DFT results

Task: estimate the derived from AMSET without the carriers' screening of phonons (r2SCAN's bands fitted to HSE06's, with spin-orbit coupling), and from the phonons' Boltzmann equation (r2SCAN+rVV10) result for Sr₂PtAs₂ [Cmc2₁] (temperature: 300).
Answer: dimensionless figure of merit at 600 K, optimized over hole concentration, with the phonon thermal conductivity scaled from 300 K 0.23

Task: estimate the derived from AMSET without the carriers' screening of phonons (r2SCAN's bands fitted to HSE06's, with spin-orbit coupling), and from the phonons' Boltzmann equation (r2SCAN) result for Sc2S3 [Fddd].
Answer: dimensionless figure of merit at 600 K, optimized over hole concentration, with the phonon thermal conductivity scaled from 300 K 0.14

Q: What does derived from AMSET without the carriers' screening of phonons (r2SCAN's bands fitted to HSE06's, with spin-orbit coupling), and from the phonons' Boltzmann equation (r2SCAN+rVV10) give for pyrite-type MgTe₂ [Pa-3] (temperature: 300)?
A: The dimensionless figure of merit at 600 K, optimized over hole concentration, with the phonon thermal conductivity scaled from 300 K is 0.7.

Q: What does derived from AMSET without the carriers' screening of phonons (r2SCAN's bands fitted to HSE06's, with spin-orbit coupling), and from the phonons' Boltzmann equation (r2SCAN) give for Zn₂AuGaTe₄ [I-42m] (temperature: 600, bands: hse06, carriers: holes, doping: 19)?
A: The dimensionless figure of merit at 600 K, optimized over hole concentration, with the phonon thermal conductivity scaled from 300 K is 0.99.

Task: estimate the derived from AMSET without the carriers' screening of phonons (r2SCAN's bands fitted to HSE06's, with spin-orbit coupling), and from the phonons' Boltzmann equation (r2SCAN+U) result for delafossite CuRhO₂ [R-3m] (temperature: 300).
Answer: dimensionless figure of merit at 600 K, optimized over hole concentration, with the phonon thermal conductivity scaled from 300 K 0.070

Q: What does derived from AMSET without the carriers' screening of phonons (r2SCAN's bands fitted to HSE06's, with spin-orbit coupling), and from the phonons' Boltzmann equation (r2SCAN+rVV10) give for NaBiTe₂ [Fd-3m] (temperature: 300)?
A: The dimensionless figure of merit at 600 K, optimized over hole concentration, with the phonon thermal conductivity scaled from 300 K is 0.88.

Task: estimate the derived from AMSET without the carriers' screening of phonons (r2SCAN's bands fitted to HSE06's, with spin-orbit coupling), and from the phonons' Boltzmann equation (r2SCAN) result for Cu₃HgZn₂GaSiTe₈ [P-4] (temperature: 300).
Answer: dimensionless figure of merit at 600 K, optimized over hole concentration, with the phonon thermal conductivity scaled from 300 K 0.62

Task: estimate the derived from AMSET without the carriers' screening of phonons (r2SCAN's bands fitted to HSE06's, with spin-orbit coupling), and from the phonons' Boltzmann equation (r2SCAN+U+rVV10) result for Cd₂Ni₃O₈ [C2/m] (temperature: 300).
Answer: dimensionless figure of merit at 600 K, optimized over hole concentration, with the phonon thermal conductivity scaled from 300 K 0.060

Q: What does derived from AMSET without the carriers' screening of phonons (r2SCAN's bands fitted to HSE06's, with spin-orbit coupling), and from the phonons' Boltzmann equation (r2SCAN+rVV10) give for AgCuSiTe₃ [Cc] (temperature: 300)?
A: The dimensionless figure of merit at 600 K, optimized over hole concentration, with the phonon thermal conductivity scaled from 300 K is 0.99.

Q: What does derived from AMSET without the carriers' screening of phonons (r2SCAN's bands fitted to HSE06's, with spin-orbit coupling), and from the phonons' Boltzmann equation (r2SCAN+rVV10) give for AgCu₂TaTe₄ [P-42m] (temperature: 300)?
A: The dimensionless figure of merit at 600 K, optimized over hole concentration, with the phonon thermal conductivity scaled from 300 K is 0.53.

Q: What does derived from AMSET without the carriers' screening of phonons (r2SCAN's bands fitted to HSE06's, with spin-orbit coupling), and from the phonons' Boltzmann equation (r2SCAN+rVV10) give for CuSbTeSe [Pnma] (temperature: 300)?
A: The dimensionless figure of merit at 600 K, optimized over hole concentration, with the phonon thermal conductivity scaled from 300 K is 0.64.

Q: What does derived from AMSET without the carriers' screening of phonons (r2SCAN's bands fitted to HSE06's, with spin-orbit coupling), and from the phonons' Boltzmann equation (r2SCAN) give for ordered Hg₀.₅Zn₀.₅Te [Pna2₁]?
A: The dimensionless figure of merit at 600 K, optimized over hole concentration, with the phonon thermal conductivity scaled from 300 K is 0.79.

Q: What does derived from AMSET without the carriers' screening of phonons (r2SCAN's bands fitted to HSE06's, with spin-orbit coupling), and from the phonons' Boltzmann equation (r2SCAN+rVV10) give for Tl₂GeTe₃ [P2₁/c] (temperature: 600, bands: hse06, carriers: holes, doping: 19)?
A: The dimensionless figure of merit at 600 K, optimized over hole concentration, with the phonon thermal conductivity scaled from 300 K is 1.21.

Q: What does derived from AMSET without the carriers' screening of phonons (r2SCAN's bands fitted to HSE06's, with spin-orbit coupling), and from the phonons' Boltzmann equation (r2SCAN) give for Cu2ZnSiTe4 [I-4] (temperature: 300)?
A: The dimensionless figure of merit at 600 K, optimized over hole concentration, with the phonon thermal conductivity scaled from 300 K is 0.39.

Task: estimate the derived from AMSET without the carriers' screening of phonons (r2SCAN's bands fitted to HSE06's, with spin-orbit coupling), and from the phonons' Boltzmann equation (r2SCAN) result for AgZnGaS3 [Cm].
Answer: dimensionless figure of merit at 600 K, optimized over hole concentration, with the phonon thermal conductivity scaled from 300 K 0.28

Q: What does derived from AMSET without the carriers' screening of phonons (r2SCAN's bands fitted to HSE06's, with spin-orbit coupling), and from the phonons' Boltzmann equation (r2SCAN) give for CuAuGa₂Te₄ [Pc] (temperature: 600, bands: hse06, carriers: holes, doping: 19)?
A: The dimensionless figure of merit at 600 K, optimized over hole concentration, with the phonon thermal conductivity scaled from 300 K is 1.15.

Q: What does derived from AMSET without the carriers' screening of phonons (r2SCAN's bands fitted to HSE06's, with spin-orbit coupling), and from the phonons' Boltzmann equation (r2SCAN+rVV10) give for HgInAlSe₄ [I-4]?
A: The dimensionless figure of merit at 600 K, optimized over hole concentration, with the phonon thermal conductivity scaled from 300 K is 0.21.

Q: What does derived from AMSET without the carriers' screening of phonons (r2SCAN's bands fitted to HSE06's, with spin-orbit coupling), and from the phonons' Boltzmann equation (r2SCAN) give for marcasite-type RuP₂?
A: The dimensionless figure of merit at 600 K, optimized over hole concentration, with the phonon thermal conductivity scaled from 300 K is 0.19.

Task: estimate the derived from AMSET without the carriers' screening of phonons (r2SCAN's bands fitted to HSE06's, with spin-orbit coupling), and from the phonons' Boltzmann equation (r2SCAN+rVV10) result for ordered CdAs₀.₂₅P₀.₇₅ [P2₁] (temperature: 600, bands: hse06, carriers: holes, doping: 19).
Answer: dimensionless figure of merit at 600 K, optimized over hole concentration, with the phonon thermal conductivity scaled from 300 K 0.84

Q: What does derived from AMSET without the carriers' screening of phonons (r2SCAN's bands fitted to HSE06's, with spin-orbit coupling), and from the phonons' Boltzmann equation (r2SCAN) give for Cu2HgZn2Si2Te8 [P-4] (temperature: 600, bands: hse06, carriers: holes, doping: 19)?
A: The dimensionless figure of merit at 600 K, optimized over hole concentration, with the phonon thermal conductivity scaled from 300 K is 0.56.

Q: What does derived from AMSET without the carriers' screening of phonons (r2SCAN's bands fitted to HSE06's, with spin-orbit coupling), and from the phonons' Boltzmann equation (r2SCAN) give for Ag₂ZnSiTe₄ [I-4] (temperature: 300)?
A: The dimensionless figure of merit at 600 K, optimized over hole concentration, with the phonon thermal conductivity scaled from 300 K is 0.9.

Q: What does derived from AMSET without the carriers' screening of phonons (r2SCAN's bands fitted to HSE06's, with spin-orbit coupling), and from the phonons' Boltzmann equation (r2SCAN+rVV10) give for MgSnSb2 [I-42d] (temperature: 300)?
A: The dimensionless figure of merit at 600 K, optimized over hole concentration, with the phonon thermal conductivity scaled from 300 K is 0.37.

Task: estimate the derived from AMSET without the carriers' screening of phonons (r2SCAN's bands fitted to HSE06's, with spin-orbit coupling), and from the phonons' Boltzmann equation (r2SCAN) result for Cu₃Au₃Ta₂Se₈ [R3m] (temperature: 600, bands: hse06, carriers: holes, doping: 19).
Answer: dimensionless figure of merit at 600 K, optimized over hole concentration, with the phonon thermal conductivity scaled from 300 K 2.87

Task: estimate the derived from AMSET without the carriers' screening of phonons (r2SCAN's bands fitted to HSE06's, with spin-orbit coupling), and from the phonons' Boltzmann equation (r2SCAN) result for kesterite Ag₂ZnSnTe₄ (temperature: 300).
Answer: dimensionless figure of merit at 600 K, optimized over hole concentration, with the phonon thermal conductivity scaled from 300 K 0.94

Task: estimate the derived from AMSET without the carriers' screening of phonons (r2SCAN's bands fitted to HSE06's, with spin-orbit coupling), and from the phonons' Boltzmann equation (r2SCAN) result for Ag2HgSiTe4 [Pc].
Answer: dimensionless figure of merit at 600 K, optimized over hole concentration, with the phonon thermal conductivity scaled from 300 K 1.08

Q: What does derived from AMSET without the carriers' screening of phonons (r2SCAN's bands fitted to HSE06's, with spin-orbit coupling), and from the phonons' Boltzmann equation (r2SCAN+rVV10) give for Bi₂TeS₂ [R3m]?
A: The dimensionless figure of merit at 600 K, optimized over hole concentration, with the phonon thermal conductivity scaled from 300 K is 0.42.

Task: estimate the derived from AMSET without the carriers' screening of phonons (r2SCAN's bands fitted to HSE06's, with spin-orbit coupling), and from the phonons' Boltzmann equation (r2SCAN+rVV10) result for CdAlBiTe [R3m] (temperature: 300).
Answer: dimensionless figure of merit at 600 K, optimized over hole concentration, with the phonon thermal conductivity scaled from 300 K 0.2

Task: estimate the derived from AMSET without the carriers' screening of phonons (r2SCAN's bands fitted to HSE06's, with spin-orbit coupling), and from the phonons' Boltzmann equation (r2SCAN) result for Ag2InGaTe4 [I-4] (temperature: 300).
Answer: dimensionless figure of merit at 600 K, optimized over hole concentration, with the phonon thermal conductivity scaled from 300 K 0.82

Task: estimate the derived from AMSET without the carriers' screening of phonons (r2SCAN's bands fitted to HSE06's, with spin-orbit coupling), and from the phonons' Boltzmann equation (r2SCAN) result for Cu₃Au₃Nb₂Se₈ [P222].
Answer: dimensionless figure of merit at 600 K, optimized over hole concentration, with the phonon thermal conductivity scaled from 300 K 1.38

Q: What does derived from AMSET without the carriers' screening of phonons (r2SCAN's bands fitted to HSE06's, with spin-orbit coupling), and from the phonons' Boltzmann equation (r2SCAN+rVV10) give for Mg₄HgCd₂ZnSb₁₆ [P1]?
A: The dimensionless figure of merit at 600 K, optimized over hole concentration, with the phonon thermal conductivity scaled from 300 K is 0.64.

Task: estimate the derived from AMSET without the carriers' screening of phonons (r2SCAN's bands fitted to HSE06's, with spin-orbit coupling), and from the phonons' Boltzmann equation (r2SCAN+rVV10) result for Cu₃Au₃Ta₂Te₈ [R3m] (temperature: 600, bands: hse06, carriers: holes, doping: 19).
Answer: dimensionless figure of merit at 600 K, optimized over hole concentration, with the phonon thermal conductivity scaled from 300 K 1.19

Q: What does derived from AMSET without the carriers' screening of phonons (r2SCAN's bands fitted to HSE06's, with spin-orbit coupling), and from the phonons' Boltzmann equation (r2SCAN) give for Zn₂AuAlTe₄ [I-42m] (temperature: 600, bands: hse06, carriers: holes, doping: 19)?
A: The dimensionless figure of merit at 600 K, optimized over hole concentration, with the phonon thermal conductivity scaled from 300 K is 0.87.